First-principles data

* reaction [TaO(OH)$_{4}$(H$_{2}$O)]⁻(aq) ⇌ [TaO(OH)$_{5}$]²⁻(aq) + H⁺(aq): ωB97M-V/SMD//B3LYP-D4 with 12 explicit outer waters plus a DLPNO-CCSD(T) correction found without them (remark: the same calculation in ωB97M-V/SMD missed its lab check; the method's mean absolute error on like measurements is 1.9 log units) pK_a at 25 °C 9.9